First-principles data

PBE+D3(BJ) predicts that Cl8LaTa in P2, monoclinic has a mean La-site bond distance (CN = 6) of 2.836 Å.
r2SCAN predicts that LaAlNb2O8 in Cm has a mean La-site bond distance (CN = 6) of 2.367 Å.
PBEsol predicts that LaO7Si2Y in C2, monoclinic has a mean La-site bond distance (CN = 6) of 2.417 Å.
PBE predicts that LaNaO6Sn2 in C2/m, monoclinic has a mean La-site bond distance (CN = 6) of 2.440 Å.
PBEsol predicts that Hf2LaO7Sc in C2, monoclinic has a mean La-site bond distance (CN = 6) of 2.400 Å.